Calculated properties

ZrTi3V8 in P3m1, Fe substituting for V (site 1 of 4), 1 in 24; r2SCAN meta-GGA; lattice constant a 5.126 Å; lattice constant c 7.932 Å; mean distance from the doped site to its 6 nearest neighbours 2.396 Å; change in volume per atom -0.633 %
CGe<sub>3</sub>(11-20) surface in #166, slab thickness = 7.3 Å; r2SCAN meta-GGA; work function 4.59 eV